- amorphous In-Zn oxide (In:Zn = 1:2), In atom (bonded to 6 O at 2.11 to 2.63 Å), defect-free, quenched sample 3: r2SCAN (remark: such values missed their lab check, which had only other elements; a learned potential made the glass) ¹¹⁵In quadrupole coupling C_Q (eQV_zz/h) 214 MHz, asymmetry parameter η of the electric field gradient tensor 0.13
- non-crystalline In–Ga–Zn oxide with [In]:[Ga]:[Zn] = 2:3:1, In atom (neighbours O at 2.08, 2.12, 2.25 and 2.27 Å; H at 1.75 Å; nearest metal Ga at 3.28 Å; 1.75 Å from the defect) at an O vacancy with one H 2.9 Å away (charge -1; as H on metal; the missing O was bonded to 1 In and 2 Ga; the metals nearest to the vacant site are Ga at 1.4 Å, Ga at 1.6 Å, In at 2.2 Å, Ga at 2.8 Å and Ga at 3.5 Å): LAK on r²SCAN geometries (remark: such values missed their lab check, which had only other elements; a learned potential made the glass; metals trap two of the electrons, and in HSE06 such forms are almost never as stable as charge +1) ¹¹⁵In quadrupole coupling C_Q (eQV_zz/h) -361 MHz, asymmetry parameter η of the electric field gradient tensor 0.09